1. unfunctionalized RuAl(110), ordered monolayer of the alkyne C14H26 (R-C≡CH → RCC* + ½ H2, R = dodecyl), 3.99 × 10¹⁴ molecules/cm², 1 per cell: r2SCAN+rVV10 on rev-vdW-DF2 geometries (remark: this kind of calculation missed its lab check; r2SCAN+rVV10's magnetism here may be an artefact; such changes were mostly too negative) work function change upon coating -0.77 eV